Q: What does r2SCAN+rVV10 give for SrTe2 (space group I4/mcm) (300 K)?
A: The phonon frequency at 50% of cumulative κ_lat (grain size 100 nm) is 49 cm^-1 and the phonon frequency at 90% of cumulative κ_lat (grain size 100 nm) is 90 cm^-1.

Task: estimate the r2SCAN+rVV10 result for K2TcI6 (space group P2_1/c) (300 K).
Answer: phonon frequency at 50% of cumulative κ_lat (grain size 100 nm) 17 cm^-1 and phonon frequency at 90% of cumulative κ_lat (grain size 100 nm) 180 cm^-1

Q: What does r2SCAN+rVV10 give for CuAlSnSe4 (space group I-4) (at 300 K)?
A: The phonon frequency at 50% of cumulative κ_lat (grain size 100 nm) is 42 cm^-1 and the phonon frequency at 90% of cumulative κ_lat (grain size 100 nm) is 73 cm^-1.

Q: What does r²SCAN give for AgV2O6 (space group P-1) (at 600 K)?
A: The phonon frequency at 50% of cumulative κ_lat (grain size 100 nm) is 104 cm^-1 and the phonon frequency at 90% of cumulative κ_lat (grain size 100 nm) is 478 cm^-1.